With PBEsol+DMFT, we obtain for Ru2Co3 [Immm] a largest long-lived d-shell local moment in the paramagnetic state of 0.844 μB, a maximum equal-time d-shell moment of 1.664 μB and a quasiparticle mass enhancement of 2.108.

With rMGGAC, we obtain for a neutral native bromine interstitial in Li5NBr2 [Immm] (simulation box of 40 atoms) a total spin moment m_s of the cell of 1 μB and a maximum local spin moment of 0.600 μB.

Calculations on CaCrF5 [C2/c] with HSE06 yield a maximum local spin moment of 2.855 μB.

Calculations on the (10-10) surface of InSbSe2 [R-3m] (slab thickness = 7.2 Å) with LDA yield a calculated E_g of 0.50 eV.

With SevenNet-l3i5 (machine-learned potential), we obtain for neutral antisite gallium on the rhodium sublattice (4-fold site) in Ca2Rh3NiGa4 [P-4m2] (30 atoms per supercell, pure elements as reference) a formation enthalpy of 0.89 eV.

With MS-PBEl, we obtain for the (001) surface of UCrO4 [P21/c] (10.7 Å film) an EA of 2.91 eV.

With PBEsol, we obtain for Zr2CrWTa4C8 [P-1] (remark: doubtful: it relaxed to a cell whose proportions differ from the given one's by over 8%) a density of states within about 0.4 eV of the Fermi energy of 0.350 states/eV per atom, a spin polarisation near the Fermi level of 1.68 %, a max. Γ phonon freq. (computed cell) of 710.5 cm⁻¹, a maximum local spin moment of 1.750 μB and a ZrCrTa2C4–ZrWTa2C4 mixing energy (C2/m endmembers as reference) of -4.244 meV/atom.

Calculations on a neutral O vacancy in Sc3ZnO [Pm-3m] (40-atom cell, from the pure elements) with HSE06 (remark: doubtful: it includes the strain energy of another functional's geometry) yield a formation enthalpy of 7.17 eV.

Calculations on VSnS4 [P21/c] with vdW-DF-cx yield a density of states within about 0.4 eV of the Fermi energy of 0.498 states/eV per atom, a spin polarisation near the Fermi level of 25.99 % and a maximum local spin moment of 1.232 μB.

Calculations on Cd substituting for Au (10-fold site) in PdAu6 [P4/mmm] (1 in 24) with r2SCAN yield a ΔE_sub of -0.82 eV.

With r2SCAN, we obtain for Y2Sc2Cu4O4Te3Se [I4mm] (remark: doubtful: the cell and its end members may not have kept one structure) an YScCu2O2Se2–YScCu2O2Te2 mixing energy (P4mm endmembers as reference) of 8.875 meV/atom.

Calculations on the (100) surface of CdHgZn3Se5 [Imm2] (slab thickness = 4.1 Å) with r2SCAN yield a calculated E_g of 2.06 eV.

Calculations on a sheet of SrTl2O2 [R-3m] (2 layers) with r2SCAN+D4 yield an EA of 2.86 eV.

Calculations on a neutral B vacancy in CaPt6B2 [P-31m] (27-atom cell, from the pure elements) with r2SCAN yield a formation enthalpy of 1.93 eV.

With MS1, we obtain for a neutral carbon vacancy defect (next to 6 Nb) in Nb3CrAl2C2 [P3m1] (simulation box of 32 atoms) a density of states within about 0.4 eV of the Fermi energy of 0.454 states/eV per atom.

With HSE03+SOC, we obtain for RhNiAl2 [Fm-3m] a calculated E_g of 0.00 eV.

With HISS, we obtain for neutral antisite gallium on the nitrogen sublattice in InGaAl2N4 [I-42m] (simulation box of 40 atoms) a calculated max. energy gap near E_F of 1.861 eV and a calculated energy of the lowest unoccupied state relative to the highest occupied state of 1.528 eV.

With r2SCAN+rVV10, we obtain for Rb3WO3F3 [R3] a calculated max. energy gap near E_F of 5.033 eV and a calculated energy of the lowest unoccupied state relative to the highest occupied state of 5.033 eV.

With r2SCAN, we obtain for a neutral magnesium vacancy defect in MgCd2ZnO4 [P1] (simulation box of 32 atoms) a total spin moment m_s of the cell of 2 μB and a maximum local spin moment of 0.468 μB.

With PET-OMat-S (machine-learned potential), we obtain for Zr6IrBi2 [P-62m] a compression modulus of 104 GPa.

Calculations on the (110) surface of WO2 [Fm-3m] (6.9 Å film) with PET-OMAD-S (machine-learned potential) yield a surface energy of 1.66 J m⁻².

Calculations on a neutral cobalt vacancy defect in Co2AuS4 [I41/amd] (simulation box of 28 atoms) with r2SCAN yield an avg. 1NN radial relaxation around the defect (+ outward, − inward) of 0.081 Å and a greatest distance moved by any host atom of 0.147 Å.

Calculations on the (010) surface of Sr3Cu2Ge3 [Cmcm] (slab thickness = 11.4 Å) with HSE06 yield a density of states within about 0.2 eV of the Fermi energy of 0.580 states/eV per atom.

Calculations on MgPt4PdSb [P4/mmm] with PBEsol yield a density of states within about 0.4 eV of the Fermi energy of 0.431 states/eV per atom.